Computed values

Compound, Symmetry, System, Functional, Calculated largest spacing between adjacent energy levels near the Fermi level [eV], Calculated HOMO-LUMO gap [eV], experimental value
FeSi2, Cmce, "W substituting for Fe (site 1 of 2), 6.25% W", DD-PBE0, 0.482, 0.482, "undoped FeSi2 (β, Cmce): band gap 0.89 eV (direct, optical absorption)"
FeAsO4, C2, "Co substituting for Fe, 1 in 4", LDA, 0.773, 0.158, -
SbTeI (antimony telluroiodide), "C2/m, monoclinic", "neutral Sb interstitial (Sb_i), cell size N_atoms = 36", HSE06+D3(BJ), 0.665, 0.000, "undoped SbTeI (phase not stated): optical gap 1.28 eV (in the basal plane, E perpendicular to c)"
Hg2Zn3Se5, Cm, -, HISS, 1.092, 1.092, -
KLaTi2O6, "Imm2, orthorhombic", -, HISS, 4.169, 4.169, -
GaAlPAs, "Pmm2, orthorhombic", -, v2-sregTM, 1.365, 1.365, -
ordered WS0.5Se1.5, "Pmm2, orthorhombic", -, r²SCAN+rVV10, 1.004, 1.004, -
YF3 (yttrium trifluoride), "P-3c1, trigonal", "La dopant on an Y site (La_Y), site fraction 1/6", ωB97X, 15.45, 15.45, -